r2SCAN+D3(BJ) run on HfSn₄S₆Se₄ [P3m1, #156], under biaxial strain of -1.5% in the (0001) plane finished: energy difference ΔE with respect to the unstrained lattice = 5.314 meV atom⁻¹, average in-plane stress (tensile positive) = -2.429 GPa
r2SCAN run on Pb₅SnS₄Se₂ [P3̄m1, #164], under biaxial strain of +1.2% in the (112̄0) plane finished: energy difference ΔE with respect to the unstrained lattice = 2.468 meV atom⁻¹, average in-plane stress (tensile positive) = 1.190 GPa
r2SCAN+D3(BJ) run on Mg₃Zn₂O₅ [C2/m, #12], under biaxial strain of -0.75% in the (010) plane finished: energy difference ΔE with respect to the unstrained lattice = 1.285 meV atom⁻¹, average in-plane stress (tensile positive) = -2.963 GPa
PBEsol run on Sn₃Si₇ [I4̄m2, #119], ε_[110] = -1.5%, uniaxial finished: energy difference ΔE with respect to the unstrained lattice = 1.402 meV atom⁻¹, applied uniaxial stress (σ > 0 for tension) = -1.185 GPa
r2SCAN run on Sr2CAs2ClBr [Cm], -0.5% uniaxial strain along [010] finished: energy difference ΔE with respect to the unstrained lattice = 0.045 meV atom⁻¹, applied uniaxial stress (σ > 0 for tension) = -0.099 GPa
PET-OMat-S (machine-learned potential) run on CsAgHfF6 [P312], +2.25% shear strain between [1-100] and [11-20] finished: energy difference ΔE with respect to the unstrained lattice = 0.167 meV atom⁻¹, σ_shear = 0.111 GPa
rigid-ion Morse (force field) run on CaIrO3-type magnesium metagermanate, ε_[010] = +0.75%, uniaxial finished: energy difference ΔE with respect to the unstrained lattice = 0.498 meV atom⁻¹, applied uniaxial stress (σ > 0 for tension) = 2.258 GPa
MACE-MPA-0 (machine-learned potential) run on BaSrTe2 [R-3m], -1.5% uniaxial strain along [11-20] finished: energy difference ΔE with respect to the unstrained lattice = 1.221 meV atom⁻¹, applied uniaxial stress (σ > 0 for tension) = -0.639 GPa
r2SCAN run on RbScTe2 [R-3m], -1% uniaxial strain along [1-100] finished: energy difference ΔE with respect to the unstrained lattice = 0.506 meV atom⁻¹, applied uniaxial stress (σ > 0 for tension) = -0.473 GPa
B3LYP run on CaSnS₂ [P4/mmm, #123], under biaxial strain of +3% in the (001) plane finished: energy difference ΔE with respect to the unstrained lattice = 15.51 meV atom⁻¹, average in-plane stress (tensile positive) = 3.230 GPa
r2SCAN+SOC run on Sr2Sc3InO8 [Cm], +2.25% biaxial strain in the (100) plane finished: energy difference ΔE with respect to the unstrained lattice = 10.61 meV atom⁻¹, average in-plane stress (tensile positive) = 5.741 GPa
MS0 run on HfTiN2S [I4mm], +1% biaxial strain in the (001) plane, other dimensions held finished: energy difference ΔE with respect to the unstrained lattice = 2.895 meV atom⁻¹, average in-plane stress (tensile positive) = 2.976 GPa
vdW-DF-cx run on BaSrSn₂N₄ [I4̄, #82], ε_[110] = +1%, uniaxial finished: energy difference ΔE with respect to the unstrained lattice = -0.045 meV atom⁻¹, applied uniaxial stress (σ > 0 for tension) = 0.066 GPa
LDA run on MgZn₂O₃ [I4̄m2, #119], under biaxial strain of -2% in the (001) plane finished: energy difference ΔE with respect to the unstrained lattice = 2.732 meV atom⁻¹, average in-plane stress (tensile positive) = -1.970 GPa
PBEsol run on lime (CaO), ε_[110] = +3%, uniaxial finished: energy difference ΔE with respect to the unstrained lattice = 6.924 meV atom⁻¹, applied uniaxial stress (σ > 0 for tension) = 5.432 GPa
r2SCANh run on Ta₃Nb₃As₃Sb₂P [C2, #5], -2.25% biaxial strain in (001), no Poisson relaxation finished: energy difference ΔE with respect to the unstrained lattice = 26.35 meV atom⁻¹, average in-plane stress (tensile positive) = -10.88 GPa